First-principles data

1. BaLaAgTe2S (Cmcm), (011) surface, ending in Ag over Te: r2SCAN+rVV10 surface energy σ 0.5 J m-2
2. eta-N$_{2}$Ti$_{3}$, (0001) slab, outermost layer Ti, subsurface N: r2SCAN meta-GGA surface energy σ 2.7 J m-2
3. BLaNRu (P4/nmm, no. 129), (110) slab, outermost layer half a layer of Ru, subsurface LaBN: r2SCAN meta-GGA surface energy σ 1.2 J m-2
4. AlCOY (P6$_{3}$mc, no. 186), (10$\bar{1}$0) slab, outermost layer half a layer of Al$_{2}$O$_{2}$, subsurface YC: r2SCAN meta-GGA surface energy σ 1.3 J m-2
5. scandium nickel carbide ScNiC$_{2}$ (P4/nmm, no. 129), (100) slab, outermost layer ScNiC$_{2}$, subsurface ScNiC$_{2}$: r2SCAN meta-GGA surface energy σ 2.2 J m-2
6. AsNSr$_{2}$Zn (P2$_{1}$/m, no. 11), (100) slab, outermost layer SrN, subsurface Sr: r2SCAN meta-GGA surface energy σ 0.6 J m-2
7. cobalt aluminum silicide Co$_{3}$Al$_{2}$Si$_{3}$ (P$\bar{1}$, no. 2), (10$\bar{1}$) slab, outermost layer CoAl, subsurface Si: r2SCAN meta-GGA surface energy σ 1.3 J m-2
8. Mn-Co-Al compound Mn$_{3}$CoAl$_{4}$ (P4/mmm, no. 123), (100) slab, outermost layer half a layer of Al, subsurface Mn$_{3}$Co: r2SCAN meta-GGA surface energy σ 2.1 J m-2
9. AsO$_{6}$SbZn (P$\bar{3}$1c, no. 163), (10$\bar{1}$2) slab, outermost layer 2 O, subsurface O: r2SCAN meta-GGA surface energy σ 0.9 J m-2
10. NiAs-type nickel bismuthide (P6$_{3}$/mmc, no. 194), (0001) slab, outermost layer half a layer of Bi, subsurface Ni: r2SCAN meta-GGA surface energy σ 1.1 J m-2
11. Ni3Sn2 (Pnma), (001) surface, ending in Sn over 3 Ni: r2SCAN meta-GGA surface energy σ 1.3 J m-2
12. thorium gold silicide ThAu$_{2}$Si$_{2}$ (I4/mmm, no. 139), (101) slab, outermost layer half a layer of Th, subsurface Au: r2SCAN meta-GGA surface energy σ 1.1 J m-2
13. smithsonite (ZnCO3) (R-3c), (10-17) surface, ending in half a plane of ZnO2 over CO and ZnO2: r2SCAN meta-GGA surface energy σ 0.6 J m-2
14. manganese phosphorus trisulfide (C2/m, no. 12), (001) slab, outermost layer 3 S, subsurface P: r2SCAN+rVV10 surface energy σ 0.1 J m-2
15. GaAlP2 (R3m), (11-20) surface, ending in GaAlP2 over GaAlP2: r2SCAN meta-GGA surface energy σ 1.0 J m-2
16. yttrium iridium oxide Y$_{5}$Ir$_{2}$O$_{12}$ (C2/m, no. 12), (11$\bar{2}$) slab, outermost layer O, subsurface IrO$_{4}$: r2SCAN meta-GGA surface energy σ 1.1 J m-2
17. ZnNiP4O12 (C2/c), (100) surface, ending in O (out of PO) over half a plane of Ni, O, P (out of PO) and O: r2SCAN+U surface energy σ 0.9 J m-2
18. half-Heusler FeSbTi, (110) slab, outermost layer FeSbTi, subsurface FeSbTi: r2SCAN meta-GGA surface energy σ 1.5 J m-2
19. SmTe2 (P4/nmm), (100) surface, ending in SmTe2 over SmTe2: r2SCAN+rVV10 surface energy σ 0.7 J m-2
20. silver molybdenum fluoride AgMoF$_{6}$ (P$\bar{1}$, no. 2), (010) slab, outermost layer F, subsurface 2 F: r2SCAN+U surface energy σ 0.1 J m-2
21. hafnium niobium oxide HfNb$_{3}$O$_{6}$ (R$\bar{3}$, no. 148), (11$\bar{2}$0) slab, outermost layer O, subsurface O (out of NbO$_{2}$), NbO (out of NbO$_{2}$) and NbO: r2SCAN meta-GGA surface energy σ 1.4 J m-2
22. ZnAl4O7 (C2/c), (110) surface, ending in O over Al: r2SCAN meta-GGA surface energy σ 1.6 J m-2
23. La-Ni-Al compound La$_{2}$Ni$_{2}$Al (C2/c, no. 15), (001) slab, outermost layer half a layer of Ni, subsurface La: r2SCAN meta-GGA surface energy σ 1.1 J m-2
24. barite-type barium tetrafluoroberyllate, (100) slab, outermost layer Ba, subsurface F: r2SCAN meta-GGA surface energy σ 0.7 J m-2
25. K2MoO3S (C2/m), (20-1) surface, ending in K over KOS: r2SCAN meta-GGA surface energy σ 0.2 J m-2
26. high-temperature B$_{3}$Ba$_{3}$O$_{9}$Y, (31$\bar{4}$2) slab, outermost layer Ba (out of Ba$_{3}$B$_{3}$O$_{4}$), subsurface O, half a layer of O, half a layer of O, Ba$_{2}$B$_{3}$O$_{4}$ (out of Ba$_{3}$B$_{3}$O$_{4}$) and O: r2SCAN meta-GGA surface energy σ 1.0 J m-2
27. Ba2ScO4 (I4/mmm), (103) surface, ending in half a plane of O over Ba: r2SCAN meta-GGA surface energy σ 0.9 J m-2
28. orthorhombic dicobalt phosphide, (100) slab, outermost layer Co, subsurface Co, P, P, Co, Co and Co: r2SCAN meta-GGA surface energy σ 2.0 J m-2
29. Bi2Mg4O9 (P-3c1), (0001) surface, ending in Mg over 3 O: r2SCAN meta-GGA surface energy σ 1.3 J m-2
30. B$_{4}$NiO$_{7}$ (Cmcm, no. 63), (110) slab, outermost layer BO, subsurface 3 O: r2SCAN+U surface energy σ 0.7 J m-2
31. CaGeO$_{5}$Zr (P$\bar{1}$, no. 2), (10$\bar{2}$) slab, outermost layer O, subsurface O and O: r2SCAN meta-GGA surface energy σ 1.2 J m-2
32. alpha-ThSi2-type lanthanum disilicide (I4$_{1}$/amd, no. 141), (001) slab, outermost layer Si, subsurface La: r2SCAN meta-GGA surface energy σ 0.9 J m-2